{"compound": "surface reaction CH2CH_ads → CH2C_ads + H_ads on single-crystal Ru(10-11)", "method": "RPBE//rev-vdW-DF2", "energy barrier for the surface reaction from the adsorbed initial state [eV]": 0.17}
{"compound": "CCN(ads) → C2(ads) + N(ads) on Al-terminated Al3Ti(110)", "method": "RPBE//rev-vdW-DF2", "energy barrier for the surface reaction from the adsorbed initial state [eV]": 1.79}